crystal  symmetry  system  functional  calculated lowest direct bandgap [eV]  lab value
B3 beryllium telluride  -  +4.5% shear strain between [110] and [001]  DD-RSH-CAM  4.167  unstrained BeTe (F-43m): smallest direct gap = 4.1 eV (298 K)
Al$_5$Ga$_2$P$_4$Sb$_3$  R3m, No. 160  -  r2SCAN  0.175  -